Computed values

When hexagonal LaTi$_{3}$ (P$\bar{6}$m2) is calculated with HSE06, the N(E) within ~0.2 eV of E$_{F}$ is 0.828 states/eV per atom. When BiIn2SbTe6 (Pm) (-1.5% biaxial strain in the (001) plane) is calculated with rVV10, the N(E) within ~0.2 eV of E$_{F}$ is 0.141 states/eV per atom, the strain energy per atom is 2.812 meV atom⁻¹ and the average in-plane normal stress (+ tensile, − compressive) is -0.890 GPa. When tetragonal C$_{2}$Pb$_{5}$Sn (I$\bar{4}$) is calculated with r2SCAN+SOC (remark: doubtful: it includes the strain energy of another functional's geometry), the formation energy is 0.9 eV atom⁻¹. When PtAu (R-3m) is calculated with r2SCAN (remark: without LO-TO splitting), the maximum zone-center phonon frequency (no LO-TO splitting) is 168 cm⁻¹. We ran PET-OMAD-S (machine-learned potential) on tetragonal NbPt (P4/nmm) and found that its bulk modulus K is 214 GPa. When monoclinic AsCo$_{2}$SbTe$_{2}$ (P2$_{1}$) is calculated with SOGGA11-X, the calculated bandgap energy is 2.6 eV. When Li3PO4 (I-42m) is calculated with GAM, the static dielectric constant is 6. We ran PET-OMAD-S (machine-learned potential) on orthorhombic Al$_{2}$B$_{2}$GaN$_{5}$ (Imm2) (2 GPa) and found that its direction-averaged lattice contribution to the thermal conductivity at 300 K is 53.41 W m-1 K-1 and its average lattice thermal conductivity of the isotopically pure crystal at 300 K is 55.79 W m-1 K-1. When tetragonal Ni$_{2}$Ta$_{5}$ (I4/mmm) is calculated with SevenNet-0 (machine-learned potential), the G$_{VRH}$ is 35.00 GPa, the Hill-averaged Young's modulus is 99.72 GPa, the stiffness matrix element C11 is 271.2 GPa, the stiffness matrix element C12 is 222.2 GPa, the stiffness matrix element C13 is 196.3 GPa and the stiffness matrix element C33 is 233.5 GPa. When Al2CO (P-4m2) is calculated with HSE06, the calculated minimum direct band gap is 2.337 eV. When rhombohedral Be$_{3}$S$_{2}$Se$_{2}$Zn (R3m) (under biaxial strain of -4.5% in the (0001) plane) is calculated with PET-OMAD-S (machine-learned potential), the strain energy per atom is 38.82 meV atom⁻¹ and the average in-plane normal stress (+ tensile, − compressive) is -8.685 GPa. We ran HSE06 on TiNbC2 (R3m) (on the lattice of TiCrC2) and found that its calculated bandgap energy is 0.0 eV. We ran PET-MAD-S 1.6 (machine-learned potential) on rhombohedral Al$_{7}$AsP$_{6}$ (R3m) (remark: without LO-TO splitting) and found that its maximum zone-center phonon frequency (no LO-TO splitting) is 481 cm⁻¹. When trigonal C$_{4}$NbSiV$_{2}$ (P3m1) is calculated with MACE-MPA-0 (machine-learned potential), the formation energy is 0.0 eV atom⁻¹. When cubic Ge$_{2}$N$_{4}$Si (Fd$\bar{3}$m) (under biaxial strain of +1% in the (111) plane) is calculated with r2SCAN, the a is 8.103 Å, the ρ$_{calc}$ is 5.729 g/cm^3, the mean nearest-neighbour distance is 1.859 Å, the shortest Ge–X distance (X in the first shell) is 1.995 Å, the largest Ge–ligand distance in the first coordination shell is 1.996 Å and the strain component in the direction normal to (111) is -0.282 %. We ran PBEsol on Cs2Na3LiSbAs (Pm) and found that its formation energy is -0.4 eV atom⁻¹. We ran LDA on 2H-NbSe$_{2}$ ((0001) plane strained biaxially by +4.5%, remaining dimensions unchanged) and found that its calculated bandgap energy is 0.0 eV. Measurements on unstrained NbSe2 (2H, P63/mmc) find a band gap of 0 eV (a metal, no gap). We ran r2SCAN-L on rhombohedral Mn$_{2}$MoNiO$_{6}$ (R3) (remark: doubtful: it includes the strain energy of another functional's geometry) and found that its formation energy is -1.7 eV atom⁻¹. When monoclinic O$_{4}$TaY (C2/m) is calculated with r2SCAN, the ρ$_{calc}$ is 6.066 g/cm^3, the mean nearest-neighbour distance is 1.969 Å, the a is 13.49 Å, the lattice constant b is 3.967 Å, the lattice constant c is 7.122 Å and the conventional unit cell angle β is 106.5 degrees. In experiments on O4TaY (phase not stated), the density is 7.5 g/cm³ (Nb-activated phosphor). We ran PBEsol on orthorhombic CuTi (Pmma) and found that its magnetization M is 0.1 μB/atom. We ran PET-OMat-S (machine-learned potential) on trigonal PtY$_{3}$Zn$_{2}$ (P$\bar{3}$m1) and found that its minimum optical phonon frequency ω$_{min}$ at the Γ point (imaginary modes negative) is 45.10 cm⁻¹. We ran PBEsol on BaPbS2 (R-3m) and found that its ⟨ε$_{∞}$⟩ is 7.651, its mean long-wavelength refractive index is 2.766 and its signed birefringence (n$_{ε}$ − n$_{ω}$) is -0.178. We ran PBEsol on orthorhombic AsGaIn$_{4}$Sb$_{4}$ (Imm2) and found that its bulk modulus K is 46 GPa. When rhombohedral B$_{6}$TaW$_{2}$ (R$\bar{3}$m) (uniaxially strained by -1% along [11$\bar{2}$0]) is calculated with r2SCAN, the a is 5.286 Å, the lattice constant c is 9.942 Å, the ρ$_{calc}$ is 12.78 g/cm^3, the mean nearest-neighbour distance is 1.935 Å, the shortest W–X distance (X in the first shell) is 2.321 Å and the largest W–ligand distance in the first coordination shell is 2.504 Å.